| Crystal | Case | Method | Remark | Result |
|---|---|---|---|---|
| amorphous SiO2 of low density | reaction Si-O + HCl → Si-Cl + H-O of one molecule with one Si-O bond, at one 1.64 Å bond picked for a low product, with the attacked Si bonded to 4 O, and the leaving O to 2 Si at an angle of 134° to the bond, in the product | r2SCAN+rVV10 | the glass is a bond-switching model | leaving-group distance d(Si–O_lg) at the attacked Si 3.60 Å; internuclear distance r between the attacked silicon and the chlorine of the attacking molecule 2.03 Å; distance d(Cl–H) between the molecule's Cl and the H being transferred 3.37 Å; interatomic distance between the departing O and the migrating H 0.97 Å |
| amorphous SiOₓ with x = 1.75 (modelled as Si40O70) | reaction Si-O + HCl → Si-Cl + H-O of one molecule with one Si-O bond, at one 1.65 Å bond picked for a low transition state, with the attacked Si bonded to 3 O and 1 Si, and the leaving O to 2 Si at an angle of 146° to the bond, with the molecule beside it, before it reacts | r2SCAN+rVV10 | the glass is a bond-switching model | leaving-group distance d(Si–O_lg) at the attacked Si 1.65 Å; internuclear distance r between the attacked silicon and the chlorine of the attacking molecule 6.40 Å; distance d(Cl–H) between the molecule's Cl and the H being transferred 1.29 Å; interatomic distance between the departing O and the migrating H 4.87 Å |
| Si₄O₅N₂ glass | reaction Si-O + H2 → Si-H + H-O of one molecule with one Si-O bond, product of attack on Si bonded to 3 O and 1 N at one representative 1.62 Å bond, displacing O bonded to 2 Si at 124° to that bond | r2SCAN+rVV10 | a learned potential made the glass; the attacked bond doesn't fully break | leaving-group distance d(Si–O_lg) at the attacked Si 2.02 Å; Si–H distance (attacked atom to the molecule's attacking atom) 1.47 Å; distance between the attacking H of the molecule and the transferred H 3.06 Å; interatomic distance between the departing O and the migrating H 0.98 Å |
| MgSiO₃ glass | reaction Si-O + HBr → Si-Br + H-O of one molecule with one Si-O bond, at one 1.64 Å bond picked for a low transition state, with the attacked Si bonded to 4 O, and the leaving O to 2 Si and 1 Mg at angles of 124° and 130° to the bond, with the molecule beside it, before it reacts | r2SCAN+rVV10 | a learned potential made the glass; other bonds change too | leaving-group distance d(Si–O_lg) at the attacked Si 1.66 Å; internuclear distance r between the attacked silicon and the bromine of the attacking molecule 3.15 Å; distance d(Br–H) between the molecule's Br and the H being transferred 1.74 Å; interatomic distance between the departing O and the migrating H 4.53 Å |